| crystal | method | calculated optical gap E_opt from G_0W_0 plus the Bethe-Salpeter equation [eV] | lowest zero-momentum exciton energy EX (G0W0/BSE) [eV] | calculated binding energy of the exciton associated with the optical gap [eV] |
|---|---|---|---|---|
| brownmillerite Sr2In2O5 | G0W0 with the Bethe-Salpeter equation (from r²SCAN) | 2.61 | 2.61 | 0.23 |